First-principles data

HfO2(-111) (monoclinic, hydroxylated, terminal OH 2.3/nm², bridging OH 2.3/nm²), HfCl4 adsorbed on a full inhibitor layer of aniline (bound by aniline + OH* → C6H6N* + H2O; 4.6 per nm²), less one molecule per cell,, 1.31 nm² cell, gas at 10 Pa by transition-state theory on ωB97M-V//r²SCAN+rVV10 (remark: not checked against measurements; with estimated vibrations) => log10 of the equilibrium fractional coverage of the molecular (non-dissociated) precursor state at 250 °C, ignoring its reactions -7.8